DFT results

With PBE, we obtain for PbCdGeS$_{4}$ (I$\bar{4}$) (+1.2% (001) biaxial strain) a volume of 29.7 Å³/atom. With PBEsol, we obtain for magnesium zinc oxide (Mg$_{3}$ZnO$_{4}$) (P3m1) (+3% (11$\bar{2}$0) biaxial strain) a lattice constant a of 3.336 Å, a lattice constant c of 10.49 Å, a density of 3.423 g/cm³, a mean distance to the nearest neighbour of 1.992 Å, a shortest distance from O to its first shell of neighbours of 1.982 Å and a longest distance from O to its first shell of neighbours of 2.021 Å. Calculations on lead silicide (Pb$_{3}$Si) (P$\bar{6}$m2) with LDA yield a density of states within about 0.2 eV of the Fermi level of 0.576 states/eV per atom. Calculations on Mg$_{4}$SeTe$_{3}$ (P$\bar{4}$m2) (+1.5% (100) biaxial strain) with TPSS yield a theoretical smallest direct gap of 2.212 eV. With PBE, we obtain for K$_{2}$TaSbO$_{6}$ (Fm$\bar{3}$m) a Poisson's ratio (Hill average) of 0.205, a longitudinal speed of sound in a polycrystal of 7.128 km/s, a transverse speed of sound in a polycrystal of 4.344 km/s and an elastic Debye temperature of 605.1 K. Calculations on SbNbO$_{4}$ (Pnna) with PBEsol (remark: without LO-TO splitting) yield a highest zone-center phonon of 891 cm-1. With PBE, we obtain for lead hafnium tin oxide (Pb$_{2}$HfSnO$_{6}$) (P4/mmm) a formation energy of -1.99 eV/atom. Calculations on vanadium manganese oxide (VMn$_{3}$O$_{8}$) (R$\bar{3}$m) (uniaxial strain ∥ [11$\bar{2}$0]: +2.25%, transverse dimensions constant) with LDA yield a theoretical band gap of 0.00 eV. With PBEsol, we obtain for indium silver oxide (InAgO) (P4/mmm) a density of states within about 0.2 eV of the Fermi level of 0.194 states/eV per atom, a mean Fermi velocity of 6.108 10⁵ m/s, an elastic constant C11 of 89.30 GPa, an elastic constant C12 of 78.22 GPa, an elastic constant C13 of 59.47 GPa and an elastic constant C33 of 210.3 GPa. Calculations on WMoSe$_{3}$Te (P3m1) (uniaxial strain ∥ [1$\bar{1}$00]: -4.5%, transverse dimensions constant) with HSE06@PBE yield a theoretical band gap of 1.08 eV. With PBEsol, we obtain for ScLuO3 (P3m1) a static dielectric constant of 21.5. Calculations on Si$_{3}$C (P3m1) (+1.6% (0001) biaxial strain) with PBEsol yield a volume of 15.2 Å³/atom. With PBE, we obtain for NaTlSb$_{2}$Se$_{4}$ (C2/m) a volume of 28.4 Å³/atom. With PBE, we obtain for manganese nickel germanide (MnNi$_{2}$Ge$_{2}$) (Cmcm) (+1.8% [010]/[100] shear strain) a magnetic moment of 0.74 μB/atom. With PBEsol, we obtain for HfGeSi$_{4}$O$_{12}$ (C2) a theoretical smallest direct gap of 4.667 eV. With PBE, we obtain for zirconium titanium oxide (ZrTi$_{3}$O$_{8}$) (Cm) a shortest distance from O to its first shell of neighbours of 1.754 Å and a longest distance from O to its first shell of neighbours of 2.220 Å.